Crystal	System	Method	Remark	log10 of the forward rate constant in s⁻¹ at 200 °C, per site at unit coverages	log10 of the forward rate constant in s⁻¹ at 300 °C, per site at unit coverages	log10 of the forward rate constant in s⁻¹ at 400 °C, per site at unit coverages
Langmuir–Hinshelwood step SiH4* + Cl* → SiH3* + HCl* on Cl-precovered (9.9 Cl per nm²), Si-terminated CoSi2(111)	1.12 nm² surface supercell	harmonic transition-state theory on rev-vdW-DF2	this method missed its lab check on clean surfaces' barriers; the surface itself rearranges; the layer rearranges into a lower form than its reference; the layer has a lower arrangement that the search missed; the barrier may be too high, as the path starts above the reactants' lowest state; the layer rearranges into a higher form than its reference, and a lower one may exist; may include a further rebuilding of the surface	-17.8	-12.9	-9.5